{"compound": "Cl6Cs2MnTl (1 1 0)", "space_group": "Fm-3m", "system": "11.2 Å slab", "method": "DFT-LDA", "magnetic moment [μB per atom]": 0.40}
{"compound": "BiO6Pb2Ru", "space_group": "P2_1/c", "method": "vdW-DF2", "remark": "not the ground state", "magnetic moment [μB per atom]": 0.30}
{"compound": "Fe4Pd2Pt3 (1 0 0)", "space_group": "C2/m", "system": "8.0 Å slab", "method": "DFT (PBEsol)", "magnetic moment [μB per atom]": 1.58}
{"compound": "clinopyroxene manganese metagermanate", "method": "HISS", "remark": "not the ground state", "magnetic moment [μB per atom]": 1.00}
{"compound": "HfO4V (0 0 1)", "space_group": "P2_1/c", "system": "4.9 Å slab", "method": "r2SCAN meta-GGA", "magnetic moment [μB per atom]": 0.17}
{"compound": "FeMn3Ni5Pd", "space_group": "Pmm2", "method": "DFT (PBEsol)", "magnetic moment [μB per atom]": 1.56}
{"compound": "Nb2O8TiV", "space_group": "Cmmm", "method": "DFT (PBEsol)", "magnetic moment [μB per atom]": 0.21}
{"compound": "IrMnMoSi", "space_group": "F-43m", "method": "TM", "remark": "doubtful", "magnetic moment [μB per atom]": 0.53}
{"compound": "CoRh (0 0 1)", "space_group": "P2/m", "system": "18.9 Å slab", "method": "r2SCAN meta-GGA", "magnetic moment [μB per atom]": 1.39}
{"compound": "NbFe4Pt5", "space_group": "P4/mmm", "method": "HSE06 hybrid DFT", "magnetic moment [μB per atom]": 1.51}
{"compound": "AgAlCu2Ni", "space_group": "Pm", "method": "r2SCAN meta-GGA", "magnetic moment [μB per atom]": 0.08}
{"compound": "tricobalt boride", "space_group": "Pnma", "measured": "saturation moment per atom = 0.84 μB (printed per 3d atom)", "method": "r2SCAN+rVV10", "magnetic moment [μB per atom]": 1.06}
{"compound": "Y2CoMnO6", "space_group": "P21/c", "system": "(010) surface, 11.1 Å film", "method": "r2SCAN+rVV10", "magnetic moment [μB per atom]": 0.60}
{"compound": "Co4Fe5Ge (1 0 0)", "space_group": "C2/m", "system": "17.2 Å slab", "method": "r2SCAN meta-GGA", "magnetic moment [μB per atom]": 2.08}
{"compound": "O6Pd2Ru", "space_group": "P-31m", "method": "optB88-vdW", "magnetic moment [μB per atom]": 0.21}
{"compound": "MgNiN", "space_group": "P4/mmm", "system": "(110) surface, 6.6 Å film", "method": "PBEsol+SOC", "remark": "doubtful", "magnetic moment [μB per atom]": 0.04}
{"compound": "Heusler GaMnRu2", "method": "r2SCAN meta-GGA", "remark": "not the ground state", "magnetic moment [μB per atom]": 0.55}
{"compound": "AlCrFe2", "space_group": "P4/mmm", "measured": "AlCrFe2 (L21, Fm-3m): saturation moment per atom = 0.417 μB (4.2 K)", "method": "r2SCAN+SOC", "magnetic moment [μB per atom]": 0.28}
{"compound": "CoPtCu2", "space_group": "P4mm", "method": "DFT (PBEsol)", "magnetic moment [μB per atom]": 0.48}
{"compound": "copper(II) hexafluorozirconate", "space_group": "C2/m", "method": "SCAN+rVV10", "magnetic moment [μB per atom]": 0.12}
{"compound": "Fe4B3", "space_group": "C2/c", "system": "(001) surface, 7.4 Å film", "method": "r2SCAN meta-GGA", "magnetic moment [μB per atom]": 1.19}
{"compound": "FeNi2Pt (1 0 0)", "space_group": "I-4m2", "system": "3.6 Å slab", "method": "HSE06 hybrid DFT", "magnetic moment [μB per atom]": 1.50}
{"compound": "nickel(III) phosphate", "space_group": "I4_1md", "method": "HSE06 hybrid DFT", "magnetic moment [μB per atom]": 0.17}
{"compound": "MnPtCuAl", "system": "(110) film, about 11 Å thick, with Cd for the outermost Al", "method": "HISS", "magnetic moment [μB per atom]": 1.13}